First-principles data

| Compound | Space group | System | Functional | Remark | Result |
|---|---|---|---|---|---|
| Al2BN2P | Imm2, no. 44 | - | DFT-HSE06 | - | theoretical band gap 1.77 eV |
| ordered Sc0.5In0.5N | Pmn21, no. 31 | - | DFT-PBEsol | without LO-TO splitting | highest zone-center phonon 618 cm⁻¹ |
| LaSi2 | P63mc, no. 186 | - | DFT-PBEsol | - | density of states within about 0.2 eV of the Fermi level 0.555 states/eV per atom; Drude plasma energy (mean over directions) 4.390 eV; Drude plasma energy (in the basal plane) 4.736 eV; Drude plasma energy (along c) 3.598 eV; resistivity times mean free path, ρλ (mean over directions) 14.64 10⁻¹⁶ Ω m²; resistivity times mean free path, ρλ (in the basal plane) 12.68 10⁻¹⁶ Ω m² |
| TiSi | P4/mmm, no. 123 | - | MS2 | - | volume 14.4 Å³ per atom |
| ZnO | P63mc, no. 186 | +1% biaxial strain in the (11-20) plane, other dimensions held | DFT-r2SCAN | without LO-TO splitting | highest zone-center phonon 551 cm⁻¹ |
| FrKBr2 | R-3m | on the lattice of FrKCl2 | DFT-r2SCAN | - | lowest optical phonon at the zone centre (negative if imaginary) 65.58 cm⁻¹; mean electronic relative permittivity 2.728; long-wavelength refractive index (mean over directions) 1.652; birefringence (extraordinary less ordinary index) 0.016 |
| BaRuAs | P4/nmm, no. 129 | on the lattice of BaRuP | DFT-PBEsol | - | density of states within about 0.2 eV of the Fermi level 0.767 states/eV per atom |
| In3AlSbAs3 | R3m, no. 160 | - | DFT-r2SCAN | - | volume 28.7 Å³ per atom |